In16As15P [I-43m] by r2SCAN+rVV10 => bulk modulus K 61 GPa